Compound	Method	Remark	Result
one Cu atom adsorbed on two Ni monolayers grown pseudomorphically on Ru(0001)	PBEsol	not checked against measurements; the search for paths was incomplete; the adatom is metastable, as it's lower once it enters or rearranges the surface; a saddle lies slightly off the traced path; a lower route may have been missed; it's partly embedded in the top layer; the added element's arrangement is assumed	hopping barrier along the easiest diffusion direction 0.338 eV
individual Co adatom on Cu(100) in the presence of 0.25 ML of coadsorbed Cl	RPBE	not checked against measurements; the added element's arrangement is assumed	hopping barrier along the easiest diffusion direction 0.252 eV
one W atom adsorbed on two epitaxial W monolayers constrained to the in-plane lattice of their Ta(110) substrate	r²SCAN+rVV10	not checked against measurements; the added element's arrangement is assumed	hopping barrier along the easiest diffusion direction 1.026 eV
single Mg atom adsorbed on monolayer 1T-ZrS₂	r²SCAN+rVV10	this method missed its lab check on barriers; may depend on the cell and k-mesh	hopping barrier along the easiest diffusion direction 0.711 eV
one Co atom adsorbed on two Ag monolayers grown pseudomorphically on Mo(110)	RPBE	not checked against measurements; a lower site may have been missed; probably depends on the cell's size; the added element's arrangement is assumed	hopping barrier along the easiest diffusion direction 0.191 eV
single Au adatom on uncoated MgO(100)	PBEsol	the same calculation in r2SCAN+rVV10 missed its lab check on barriers	hopping barrier along the easiest diffusion direction 0.308 eV
isolated Na adatom on O-terminated TiN(111) (a full O monolayer in place of the next N layer)	rev-vdW-DF2	the same calculation in r2SCAN+rVV10 missed its lab check on barriers; an idealized termination	hopping barrier along the easiest diffusion direction 0.135 eV
single Zr atom adsorbed on Pt(111)	RPBE	the same calculation in r2SCAN+rVV10 missed its lab check on barriers	hopping barrier along the easiest diffusion direction 0.176 eV
isolated platinum atom adsorbed on pristine monoclinic ZrO₂(-111)	HSE06//r²SCAN+rVV10	the same calculation in r2SCAN+rVV10 missed its lab check on barriers; the adatom is metastable, as it's lower once it enters or rearranges the surface; it may sink or react before it hops	hopping barrier along the easiest diffusion direction 0.915 eV
single Na adatom on a MoSe₂ monolayer	rev-vdW-DF2	the same calculation in r2SCAN+rVV10 missed its lab check on barriers	hopping barrier along the easiest diffusion direction 0.062 eV
single Mg adatom on uncoated GaN(10-10)	PBEsol	the same calculation in r2SCAN+rVV10 missed its lab check on barriers; the adatom is metastable, as it's lower once it enters or rearranges the surface	hopping barrier along the easiest diffusion direction 0.234 eV; hopping diffusion barrier along the second easiest direction 1.113 eV
single Si atom adsorbed on Rh(100)	RPBE	the same calculation in r2SCAN+rVV10 missed its lab check on barriers	hopping barrier along the easiest diffusion direction 1.237 eV; E_exch, barrier for swapping with a top-layer atom 0.822 eV
single Nb atom adsorbed on Au(111)	RPBE	the same calculation in r2SCAN+rVV10 missed its lab check on barriers; the adatom is metastable, as it's lower once it enters or rearranges the surface	hopping barrier along the easiest diffusion direction 0.024 eV; E_exch, barrier for swapping with a top-layer atom 0.090 eV
isolated Sn atom on bare Si(100) with tilted surface dimers in p(2×2) order	HSE06//r²SCAN+rVV10	the same calculation in r2SCAN+rVV10 missed its lab check on barriers; assumes that the spin changes freely along the path	hopping barrier along the easiest diffusion direction 0.342 eV
one sulfur atom adsorbed on the bare (0001) face of β-phase Si₃N₄	rev-vdW-DF2	the same calculation in r2SCAN+rVV10 missed its lab check on barriers; a lower site may have been missed; the adatom is metastable, as it's lower once it enters or rearranges the surface; it may sink or react before it hops; the surface is metastable, as it has a lower form	hopping barrier along the easiest diffusion direction 1.409 eV
single Y atom adsorbed on Ni(100)	r²SCAN+rVV10	this method missed its lab check on barriers	hopping barrier along the easiest diffusion direction 0.231 eV
a single Rh adatom on monolayer 1T-SnS2	HSE06//r²SCAN+rVV10	the same calculation in r2SCAN+rVV10 missed its lab check on barriers	hopping barrier along the easiest diffusion direction 1.651 eV
isolated Ta adatom on Al(111) under 1.5% biaxial compressive strain	PBEsol	not checked against measurements	hopping barrier along the easiest diffusion direction 0.179 eV
one Ge atom adsorbed on a monolayer of h-BN	rev-vdW-DF2	the same calculation in r2SCAN+rVV10 missed its lab check on barriers	hopping barrier along the easiest diffusion direction 0.320 eV
a single Ni adatom on Ti(0001) under 3% of biaxial tension	PBEsol	not checked against measurements; the adatom is metastable, as it's lower once it enters or rearranges the surface	hopping barrier along the easiest diffusion direction 0.199 eV
single B atom adsorbed on Fe(100)	RPBE	the same calculation in r2SCAN+rVV10 missed its lab check on barriers	hopping barrier along the easiest diffusion direction 1.323 eV
single F atom adsorbed on Zr(0001)	PBEsol	the same calculation in r2SCAN+rVV10 missed its lab check on barriers	hopping barrier along the easiest diffusion direction 0.301 eV
isolated Ru adatom on Ag(111) under 1.5% biaxial compressive strain	RPBE	not checked against measurements	hopping barrier along the easiest diffusion direction 0.011 eV
isolated Au adatom on monolayer MoS₂ under 1.5% biaxial tensile strain	r²SCAN+rVV10	this method missed its lab check on barriers	hopping barrier along the easiest diffusion direction 0.071 eV